LAK on r2SCAN geometries run on amorphous InGaZnO4 (cooled at 3 K/ps), O atom (bonded to 2 In, 1 Ga and 1 Zn; 3.45 Å from the defect) at interstitial H (charge -1; as H on metal; nearest metals Zn at 1.6 Å, Zn at 1.8 Å, Ga at 2.8 Å, Ga at 3.0 Å and In at 3.1 Å) (remark: such values missed their lab check; a learned potential made the glass; usually not the lowest form at this charge) finished: C_Q(¹⁷O) = 2.24 MHz